Computed values

formula  space group  system  functional  remark  result  expt.
InGa3PAs3  P1  -  LDA  -  calculated HOMO-LUMO energy gap ΔE_HL 0.064 eV  -
Hf₂Ta₅C₇  R-3m, #166  -  AM05  doubtful: it includes the strain energy of another functional's geometry  ΔE_f -0.77 eV per atom  -
Co2AuCuSn4  P-3m1  -  HSE06  -  average DOS within approximately ±0.2 eV of the Fermi level 0.427 states/eV per atom  -
Ca₂RuPt₃Si₄  P-4m2, #115  Pt_Si× defect (site 2 of 3), periodic cell with 30 atoms  PBEsol  -  average DOS within approximately ±0.4 eV of the Fermi level 0.401 states/eV per atom  -
Hf3S4Te2  P-3m1  neutral H interstitial, 36-atom cell, from the pure elements  LDA  doubtful: it includes the strain energy of another functional's geometry  energy of formation 0.52 eV  -
thortveitite (Sc2Si2O7)  C2/m  H substituting for O (site 3 of 3), 1 in 21  HSE06  -  calculated largest gap near E_F 5.524 eV; calculated HOMO-LUMO energy gap ΔE_HL 0.944 eV; total spin magnetic moment of the cell 1 μ_B; maximum site-projected spin moment 0.443 μ_B  -
MnNi6Sb  P-6m2  Ag substituting for Ni (site 2 of 2), 1 in 18  PBEsol  not the ground state  lattice constant a 5.133 Å; unit-cell parameter c 4.160 Å; avg. dopant–NN distance (12 neighbors) 2.619 Å; volume change per atom 2.728 %  -
LaPS  Pnma, #62  -  GAM  doubtful: it includes the strain energy of another functional's geometry  ΔE_f -1.35 eV per atom  -
Mg2SiO4  Fd-3m  -  BEEF-vdW  -  calculated largest gap near E_F 5.360 eV; calculated HOMO-LUMO energy gap ΔE_HL 5.360 eV  Mg2SiO4 (forsterite, Pnma): band gap = 8.8 eV
WPt₂Ni₂  C2/m, #12  (1 1 0)-oriented surface, 9.5 Å thick film  PBEsol  -  electron work function 5.12 eV  -
In₇GaP₄As₄  R3m, #160  Va_P× defect (site 1 of 4), periodic cell with 48 atoms  HISS  doubtful  total spin magnetic moment of the cell 1 μ_B  -
HfNiGe  F-43m, #216  Niᵢ× defect, vs. pure elements, 24 atoms/cell  PBEsol  -  energy of formation 0.79 eV  -